DFT results

At the r²SCAN+rVV10 level, Sr₃Al₂As₄ (space group No. 15) shows an rms vibrational amplitude of strontium along a single axis at T = 0 K of 0.045 Å, an rms vibrational amplitude of aluminum along a single axis at T = 0 K of 0.052 Å and an rms vibrational amplitude of arsenic along a single axis at T = 0 K of 0.043 Å. At the r²SCAN+rVV10 level, PbVO3Cl (space group Pnma) shows an rms vibrational amplitude of lead along a single axis at T = 0 K of 0.040 Å, an rms vibrational amplitude of vanadium along a single axis at T = 0 K of 0.041 Å, an rms vibrational amplitude of oxygen along a single axis at T = 0 K of 0.062 Å and an rms vibrational amplitude of chlorine along a single axis at T = 0 K of 0.057 Å. At the r²SCAN level, AgFeCr₄Se₈ (space group No. 216) shows an rms vibrational amplitude of silver along a single axis at T = 0 K of 0.044 Å, an rms vibrational amplitude of iron along a single axis at T = 0 K of 0.044 Å, an rms vibrational amplitude of chromium along a single axis at T = 0 K of 0.043 Å and an rms vibrational amplitude of selenium along a single axis at T = 0 K of 0.041 Å. At the r²SCAN+U level, ZnNiGeO₄ (space group No. 91) shows an rms vibrational amplitude of zinc along a single axis at T = 0 K of 0.040 Å, an rms vibrational amplitude of nickel along a single axis at T = 0 K of 0.037 Å, an rms vibrational amplitude of germanium along a single axis at T = 0 K of 0.033 Å and an rms vibrational amplitude of oxygen along a single axis at T = 0 K of 0.050 Å. According to r²SCAN, potassium orthogermanate (space group No. 2) has an rms vibrational amplitude of potassium along a single axis at T = 0 K of 0.062 Å, an rms vibrational amplitude of germanium along a single axis at T = 0 K of 0.040 Å and an rms vibrational amplitude of oxygen along a single axis at T = 0 K of 0.068 Å. At the r²SCAN level, Pd2ZrO6 (space group P-31m) shows an rms vibrational amplitude of palladium along a single axis at T = 0 K of 0.028 Å, an rms vibrational amplitude of zirconium along a single axis at T = 0 K of 0.033 Å and an rms vibrational amplitude of oxygen along a single axis at T = 0 K of 0.053 Å. According to r²SCAN, Nb₂CS MAX phase (space group No. 194) has an rms vibrational amplitude of niobium along a single axis at T = 0 K of 0.035 Å, an rms vibrational amplitude of carbon along a single axis at T = 0 K of 0.055 Å and an rms vibrational amplitude of sulfur along a single axis at T = 0 K of 0.044 Å. At the r²SCAN+rVV10 level, Bi8Se9 (space group R-3m) shows an rms vibrational amplitude of bismuth along a single axis at T = 0 K of 0.038 Å and an rms vibrational amplitude of selenium along a single axis at T = 0 K of 0.045 Å.